DFT results

At the PBEsol level, Sc2Co3Ga in P63/mmc (remark: doubtful: it relaxed to a cell whose proportions differ from the given one's by over 8%; without LO-TO splitting) shows a highest-frequency Γ mode without LO–TO splitting of 317 cm^-1.
According to PBEsol, Zr3Ta2C5 in C2/m (remark: without LO-TO splitting) has a highest-frequency Γ mode without LO–TO splitting of 657 cm^-1.
According to MACE-MPA-0 (machine-learned potential), NbCo3Al2 in P4/mmm (remark: without LO-TO splitting) has a highest-frequency Γ mode without LO–TO splitting of 346 cm^-1.
At the PBEsol level, Y2Cu2O5 in C2/m (remark: without LO-TO splitting) shows a highest-frequency Γ mode without LO–TO splitting of 641 cm^-1.